Computed values

Sr₂SnNbO₆ in #123 was studied in MACE-MPA-0 (machine-learned potential), where its bulk modulus K equals 130 GPa.
Within LAK, PtPdNi2Si4 in Pm (+2% biaxial strain in the (010) plane) is found to have a density of states N(E) averaged over approximately EF ± 0.2 eV of 0.313 states/eV per atom.
Within PW91, Cd₂HgS₂Se in #44 is found to have a theoretical minimum vertical band gap of 0.284 eV.
Within MACE-MPA-0 (machine-learned potential), Mn₃Ni₂AgP₃ in #38 (remark: without LO-TO splitting) is found to have a maximum zone-center phonon frequency (no LO-TO splitting) of 343 cm^-1.
Within SevenNet-l3i5 (machine-learned potential), YInP₂ in #123 is found to have a C44 of 17.85 GPa, an isotropic Poisson ratio (VRH) of 0.337, a polycrystalline longitudinal elastic wave velocity vl of 4.857 km/s, a S-wave velocity of the polycrystalline material of 2.408 km/s and a θD from the mean sound velocity of 286.5 K.
A 2D sheet of BiSbTe₃ (-1.5% uniaxial strain in its plane, at right angles to a shortest lattice vector) was studied in HSE06@PBE, where its theoretical minimum vertical band gap equals 1.345 eV.
Within GFN1-xTB (tight binding), B₈N₇P in #8 (-0.8% uniaxial strain along [100]) is found to have a V/N of 7 Å³/atom.
Within DFT (PBE), ordered Mg₀.₄Zn₀.₆O in #160 is found to have a theoretical minimum vertical band gap of 1.197 eV. In experiments on Mg0.4Zn0.6O (alloy, wurtzite, P63mc), the optical gap is 4.35 eV (film, 298 K, direct-gap plot, excitonic edge, barrier layer, optical transmittance).